Task: estimate the r2SCAN-L result for hexagonal AlHf4C2As (space group P-6m2, hexagonal).
Answer: atomic volume 16.2 A^3/atom

Q: What does AK13 give for tetragonal ordered Ga0.2Sc0.8N (space group I4/m, tetragonal) (remark: doubtful)?
A: The average electron effective mass is 0.45 m0.

Task: estimate the EAM (force field) result for TaMo6 (space group R-3m) (-1% biaxial strain in the (0001) plane) (remark: without LO-TO splitting).
Answer: top zone-centre optical mode 254 cm-1

Q: What does PBEsol give for B20 AlPt?
A: The atomic volume is 14.4 A^3/atom.

Q: What does GFN1-xTB (tight binding) give for trigonal In6NP2As3 (space group P3m1, trigonal) (biaxial ε_∥ = -2%, (0001) plane)?
A: The E_strain is 6.077 meV/atom and the mean in-plane stress σ_∥ (positive = tensile) is -1.878 GPa.

Q: What does HSE12 give for orthorhombic FeSbAs (space group Pmn2_1, orthorhombic)?
A: The calculated E_g is 1.45 eV.

Q: What does r²SCAN give for monoclinic Au2CuPt6La3 (space group C2/m, monoclinic)?
A: The bulk modulus B_0 is 132 GPa.

Q: What does r²SCAN give for tetragonal ordered MgS0.5Se0.5 (space group P-4m2, tetragonal)?
A: The energy relative to the R-3m phase is 4.58 meV/atom.

Measurements on LaN (Fm-3m) find a formation enthalpy of -299.4 kJ/mol, or -1.552 eV/atom (298 K).
Task: estimate the SOGGA result for LaN (space group I-43m).
Answer: ΔH_f -1.13 eV per atom

Experiment gives unstrained B2S3 (phase not stated) a band gap of 3.7 eV.
Q: What does r²SCAN give for B2S3 (space group Cmc21) (+1% uniaxial strain along [100], other dimensions held)?
A: The calculated E_g is 2.48 eV.

Q: What does r²SCAN give for Ba4Ga4AlSi3 (space group I-42m) (remark: doubtful)?
A: The mixing energy relative to BaGaAl and BaGaSi in the P4/nmm structure is 9.167 meV/atom.

Task: estimate the HSE06 result for cubic SnCu4In (space group F-43m, cubic) (remark: doubtful: it includes the strain energy of another functional's geometry).
Answer: ΔH_f -0.02 eV per atom

Task: estimate the PET-OMAD-S (machine-learned potential) result for orthorhombic ordered Sc0.5Al0.5N (space group Cmmm, orthorhombic).
Answer: G_VRH 160.4 GPa, E_Hill 386.8 GPa, isotropic Poisson ratio (VRH) 0.206, longitudinal sound velocity v_l (polycrystalline) 10.15 km s⁻¹, polycrystalline shear wave velocity 6.178 km s⁻¹ and Θ_D (elastic) 947.0 K

Q: What does MACE-MPA-0 (machine-learned potential) give for tetragonal ordered In0.8Ga0.2P (space group I-4, tetragonal) (uniaxial [100] strain of -3%)?
A: The frequency of the lowest Γ-point optical mode (negative values denote imaginary frequencies) is 74.04 cm-1.

Q: What does SevenNet-0 (machine-learned potential) give for rhombohedral Sc6TeS12 (space group R-3, rhombohedral) (remark: without LO-TO splitting)?
A: The top zone-centre optical mode is 343 cm-1.

Task: estimate the BLYP+SOC result for cubic NiIrZrMg (space group F-43m, cubic).
Answer: density of electronic states g(E) within roughly 0.2 eV on either side of the Fermi level 0.620 states/eV per atom